Computed values

HSE06 gives nitrogen in an interstitial position in ordered Hf0.5Zr0.5O2 (#7) (total spin moment of 0 μB in the +5 charge state and 1 μB in the +4 charge state, with a metastable structure in the +5 charge state) (remark: a lower electronic state was found; one charge is never the lowest (negative U); an unsure charge correction; the carrier changes its orbital on the way; a lower structure may be missing; the host also self-traps holes; such barriers missed their lab check, and real ones can be far lower) a classical hole trapping barrier from configuration-coordinate potential energy curves, defect charge +4 before capture of 0.33 eV and a ΔE_b for h⁺ capture (Marcus), initial charge state +4 of 0.26 eV.
DD-r²SCAN gives Ru on Zn's site in wurtzite ZnO (P63mc) (net spin 1 μB at charge +3 and 0 μB at charge +2) (remark: from an extrapolated curve; such barriers missed their lab check, and real ones can be far lower) an electron capture barrier E_b (classical, CCD, initial charge state q = +3) of 0.92 eV.
r2SCAN gives a substitutional platinum impurity at the zirconium site in monoclinic ZrO2 (#14) (total spin moment of 1 μB in the -3 charge state and 0 μB in the -4 charge state, with a metastable structure in the -4 charge state) (remark: one charge is never the lowest (negative U); it has rearranged away from the named sites; the host also self-traps holes; from an extrapolated curve; such barriers missed their lab check, and real ones can be far lower) a classical hole trapping barrier from configuration-coordinate potential energy curves, defect charge -4 before capture of 1.90 eV and a ΔE_b for h⁺ capture (Marcus), initial charge state -4 of 1.01 eV.
HISS predicts that a pair made of chromium in an interstitial position and a gallium substitutional in diamond cubic Si (M_tot = 4 μ_B at q = +1, M_tot = 5 μ_B at q = 0) (remark: the carrier changes its orbital on the way; from an extrapolated curve; such barriers missed their lab check, and real ones can be far lower) has a classical hole trapping barrier from configuration-coordinate potential energy curves, defect charge 0 before capture of 0.35 eV.
HISS predicts that a pair made of a nitrogen vacancy and a substitutional arsenic impurity at the nitrogen site in hexagonal GaN (M_tot = 1 μ_B at q = +2, M_tot = 0 μ_B at q = +1) (remark: one charge is never the lowest (negative U); such barriers missed their lab check, and real ones can be far lower) has an electron capture barrier E_b (classical, CCD, initial charge state q = +2) of 1.47 eV, a Marcus barrier for electron capture in charge state +2 of 1.69 eV and a ΔE_b for h⁺ capture (Marcus), initial charge state +1 of 0.00 eV.
HSE06 gives a substitutional gold impurity at the silicon site in 3C-SiC (#216) (M_tot = 3 μ_B at q = 0, M_tot = 2 μ_B at q = -1) (remark: the spin is unsure; from an extrapolated curve; such barriers missed their lab check, and real ones can be far lower) an electron capture barrier E_b (classical, CCD, initial charge state q = 0) of 0.14 eV.
HSE06 gives an yttrium vacancy in cubic Y2O3 (#206) (Y site surrounded by 6 O atoms averaging 2.28 Å away, m_tot(q = +2) = 3 μB, m_tot(q = +1) = 2 μB) (remark: the spin is unsure; the carrier changes its orbital on the way; the host also self-traps holes; from an extrapolated curve; such barriers missed their lab check, and real ones can be far lower) a classical hole trapping barrier from configuration-coordinate potential energy curves, defect charge +1 before capture of 0.05 eV.
DD-r²SCAN predicts that a calcium vacancy in fluorite CaF2 (M_tot = 1 μ_B at q = -1, M_tot = 0 μ_B at q = -2) (remark: one vibration describes it poorly; from an extrapolated curve; such barriers missed their lab check, and real ones can be far lower) has a classical hole trapping barrier from configuration-coordinate potential energy curves, defect charge -2 before capture of 0.31 eV.
HISS gives a pair made of a substitutional tin impurity at the silicon site and a substitutional germanium impurity at the silicon site in α-quartz SiO2 (#154) (M_tot = 0 μ_B at q = 0, M_tot = 1 μ_B at q = -1) (remark: the same atoms are lower as another defect; one vibration describes it poorly; such barriers missed their lab check, and real ones can be far lower) an electron capture barrier E_b (classical, CCD, initial charge state q = 0) of 0.03 eV and a Marcus barrier for electron capture in charge state 0 of 0.00 eV.
DD-r²SCAN predicts that Mo on Ti's site in rutile TiO2 (P42/mnm) (net spin 1 μB at charge +1 and 2 μB at charge 0) (remark: depends on the cell's size; from an extrapolated curve; such barriers missed their lab check, and real ones can be far lower) has an electron capture barrier E_b (classical, CCD, initial charge state q = +1) of 0.01 eV.
HSE06 gives a substitutional tungsten impurity at the hafnium site in ferroelectric orthorhombic HfO2 (M_tot = 2 μ_B at q = 0, M_tot = 3 μ_B at q = -1) (remark: such barriers missed their lab check, and real ones can be far lower) an electron capture barrier E_b (classical, CCD, initial charge state q = 0) of 0.00 eV, a Marcus barrier for electron capture in charge state 0 of 0.00 eV and a ΔE_b for h⁺ capture (Marcus), initial charge state -1 of 2.14 eV.
DD-r²SCAN predicts that P on Si's site next to a vacancy of Si in zinc-blende SiGe (F-43m) (an ordered alloy, net spin 2 μB at charge -1 and 1 μB at charge -2) (remark: the same atoms are lower as another defect; the spin is unsure; from an extrapolated curve; such barriers missed their lab check, and real ones can be far lower) has an electron capture barrier E_b (classical, CCD, initial charge state q = -1) of 0.02 eV and a classical hole trapping barrier from configuration-coordinate potential energy curves, defect charge -2 before capture of 0.87 eV.